Calculations on a pair made of a missing O atom and a substitutional N impurity at the O site (VO–NO) in zircon-type HfSiO₄ (charge -1, atom: O with 1 Si at 1.64 Å and 2 Hf at 2.08 to 2.29 Å, 2.5 Å from the defect) with r2SCAN meta-GGA yield a Bader charge of O (ground state) of -1.47 e and a change in the Bader charge of O (from the perfect crystal) of 0.01 e. With r2SCAN meta-GGA, we obtain for a pair made of a substitutional Sn impurity at the Zn site and a substitutional S impurity at the O site (SnZn–SO) in ZnO (charge +2, atom: O with 1 Sn at 2.01 Å and 3 Zn at 2.03 to 2.07 Å, 2.0 Å from the defect) a Bader charge of O (ground state) of -1.27 e and a change in the Bader charge of O (from the perfect crystal) of 0.00 e. Calculations on an O atom (bonded to H and C, and to Zr of the surface; donating an H bond to O) of intact adsorbed iPrOH on monoclinic ZrO₂(1̄11) hydroxylated to 4.5 bridged OH groups/nm² (coverage 0.75 per nm²) with r2SCAN on r2SCAN+rVV10 geometries (remark: a bond of the surface opens) yield a Bader charge of O (ground state) of -1.27 e, a Bader charge of O (with the core hole, counting its charge) of -0.76 e and an adsorbate's gain of Bader electrons with the core hole (which overstates the charge transfer) of 0.22. With r2SCAN meta-GGA, we obtain for C on Si's site next to a vacancy of Si in alpha-quartz SiO2 [P3221] (charge 0) a Bader charge of O (one atom 1.5 Å from the defect's centre, the lower in value of 2 sorts there) of -0.46 e, a Bader charge of O (one atom 1.5 Å from the defect's centre, the higher in value of 2 sorts there) of -0.04 e, a Bader charge of O (one atom 1.7 Å from the defect's centre) of -1.59 e, a Bader charge of O (one atom 1.8 Å from the defect's centre) of -0.84 e, a Bader charge of Si (one atom 2.6 Å from the defect's centre) of 3.22 e and a Bader charge of Si (one atom 2.9 Å from the defect's centre) of 3.22 e. Calculations on a pair made of a missing O atom and a substitutional F impurity at the O site (VO–FO) in monoclinic Ga₂O₃ (charge +1, on the O site with 3 Ga at 1.84 to 1.94 Å, atom: O with 4 Ga at 1.89 to 2.06 Å, 2.6 Å from the defect) with r2SCAN meta-GGA yield a Bader charge of O (ground state) of -1.30 e and a change in the Bader charge of O (from the perfect crystal) of 0.01 e. With r2SCAN meta-GGA, we obtain for a pair made of a H interstitial and a substitutional Si impurity at the Hf site (Hᵢ–Si(Hf)) in HfZrO₄ [No. 7] (polar orthorhombic phase, Hf and Zr in alternate (001) planes, charge +1, atom: O with 1 H at 0.98 Å, 1 Si at 1.81 Å, 1 Zr at 2.58 Å and 1 Hf at 2.64 Å, 1.0 Å from the defect) a Bader charge of O (ground state) of -1.48 e and a change in the Bader charge of O (from the perfect crystal) of -0.16 e. Calculations on Zn on Ti's site in rutile TiO2 [P42/mnm] (charge 0, atom: O with 1 O at 1.48 Å and 3 Ti at 2.08 to 2.22 Å, 4.3 Å from the defect) with r2SCAN meta-GGA yield a Bader charge of O (ground state) of -0.69 e and a change in the Bader charge of O (from the perfect crystal) of 0.48 e. With r2SCAN on r2SCAN+rVV10 geometries, we obtain for a surface O atom (bonded to 3 Al; accepting an H bond from O; 2.9 Å below the adsorbate-free surface's top heavy atom) beside intact adsorbed thiophene on amorphous Al₂O₃ with a surface OH density of 7.2 nm⁻² (coverage 0.90 per nm²) (remark: one small patch, and a learned potential made the glass; the surface is metastable, as it has a lower form; a bond of the surface opens) a Bader charge of O (ground state) of -1.62 e and a Bader charge of O (with the core hole, counting its charge) of -0.94 e. Calculations on an O atom (bonded to Mo) of intact adsorbed MoO2Cl2 on Ir(111)-(2×2) with 0.25 ML of O in fcc sites (coverage 0.98 per nm²) with r2SCAN on r2SCAN+rVV10 geometries (remark: a bond of the surface opens) yield a Bader charge of O (ground state) of -0.76 e, a Bader charge of O (with the core hole, counting its charge) of -0.57 e and an adsorbate's gain of Bader electrons with the core hole (which overstates the charge transfer) of 0.88. Calculations on a surface O atom (bonded to 2 Hf, and to Si of the adsorbate; 0.1 Å above the adsorbate-free surface's top heavy atom) beside reacted SiCl4 (split into Cl3Si (on Hf and O) and Cl (on Hf)) on pristine monoclinic HfO₂(1̄11) (coverage 0.76 per nm²) with r2SCAN on r2SCAN+rVV10 geometries (remark: other products may be lower) yield a Bader charge of O (ground state) of -1.51 e and a Bader charge of O (with the core hole, counting its charge) of -0.88 e. With r2SCAN on r2SCAN+rVV10 geometries, we obtain for an O atom (bonded to H and C) of gaseous 1-dimethylamino-2-methyl-2-propanol (Hdmamp) (isolated molecule) a Bader charge of O (ground state) of -1.17 e and a Bader charge of O (with the core hole, counting its charge) of -0.77 e. With r2SCAN meta-GGA, we obtain for an O interstitial (Oᵢ) in CoSi [No. 198] (most stable site, O next to 2 Si and 2 Co) a Bader charge of O of -1.56 e and a Bader volume of O of 8.4 Å³. Calculations on an O atom (bonded to 3 Hf at 2.04 to 2.19 Å and 1 Ti at 2.08 Å; 2.1 Å into the amorphous HfO2 from the electrode's outer plane) in a stack of Ti₃AlC(001)/a-HfO₂/Ti₃AlC(001) stack with r2SCAN meta-GGA (remark: one small model of the interface; the stack's own moments are left out) yield a Bader charge of O (ground state) of -1.45 e and a gain of electrons on the atom with a core hole (in the bands within about 1 eV of the Fermi level) of -0.02. Calculations on a substitutional Mg impurity at the Zn site (MgZn) in InGaZnO₄ [No. 10] (Ga and Zn ordered in rows, charge 0, atom: O with 2 Ga at 1.87 to 2.16 Å, 1 Mg at 1.97 Å and 1 Zn at 1.98 Å, 2.0 Å from the defect) with r2SCAN meta-GGA yield a Bader charge of O (ground state) of -1.38 e and a change in the Bader charge of O (from the perfect crystal) of -0.08 e. Calculations on an O atom (bonded to C, and to Ga of the surface; accepting an H bond from O) of intact adsorbed acetylacetone (enol) on bare GaAs (110) substrate (coverage 0.74 per nm²) with r2SCAN on r2SCAN+rVV10 geometries yield a Bader charge of O (ground state) of -1.24 e. Calculations on an O atom (in C6H15O3Si; bonded to C and Si, and to Mo of the surface) of reacted Si(OEt)4 (split into C6H15O3Si (on Mo and O) and C2H5O (on Mo)) on Mo(110) with half a monolayer of O adsorbed at three-fold hollows in a (2×1) pattern (coverage 0.89 per nm²) with r2SCAN on r2SCAN+rVV10 geometries (remark: other products may be lower) yield a Bader charge of O (ground state) of -1.38 e, a Bader charge of O (with the core hole, counting its charge) of -0.82 e and an adsorbate's gain of Bader electrons with the core hole (which overstates the charge transfer) of 0.32.